DFT results

Task: estimate the r²SCAN molecular dynamics result for the recoil ejection of Cl from the surface of H/Si(111) (initially one H atop each surface Si) with 5.2 × 10¹⁴ cm⁻² of the H replaced by Cl (outermost Cl atom with 1 Cl-Si bond to the surface, 4.949 eV recoil along the outward surface normal, 1.15 nm² cell, 0 K, single trajectory).
Answer: magnetic moment within the Cl's atomic spheres (at 10.27 fs) 0.00 μB, magnetic moment within the Cl's atomic spheres (at 22.85 fs) 0.00 μB, magnetic moment within the Cl's atomic spheres (at 38.25 fs) 0.00 μB, magnetic moment within the Cl's atomic spheres (at 58.05 fs) 0.39 μB and magnetic moment within the Cl's atomic spheres (at 84.45 fs) 0.46 μB